YPd5Al2 in #139, at 20 GPa
functional: HSE06
average DOS within approximately ±0.2 eV of the Fermi level: 0.177 states/eV per atom

Hf3Zr3RuBi2 in P-62m
functional: MGGAC
average DOS within approximately ±0.2 eV of the Fermi level: 0.843 states/eV per atom

Hf2ZrMoN2 in #38
functional: r2SCAN
average DOS within approximately ±0.2 eV of the Fermi level: 0.444 states/eV per atom

LaAuZnSb2 in #156, on the lattice of LaAuZnAs2
functional: r2SCAN
average DOS within approximately ±0.2 eV of the Fermi level: 0.081 states/eV per atom

Cu2Li2MoO4 in C2/m
functional: PBEsol
remark: doubtful
average DOS within approximately ±0.2 eV of the Fermi level: 0.327 states/eV per atom

Fe5InAl4 in #123
functional: LDA
average DOS within approximately ±0.2 eV of the Fermi level: 1.185 states/eV per atom
degree of spin polarisation around E_F: -60.93 %
maximum local spin moment: 1.836 Bohr magnetons

LuSe3 in Cmcm, on the lattice of ScSe3
functional: rev-vdW-DF2
average DOS within approximately ±0.2 eV of the Fermi level: 0.195 states/eV per atom

Nb4W5Mo in #123
functional: HSE06
average DOS within approximately ±0.2 eV of the Fermi level: 0.406 states/eV per atom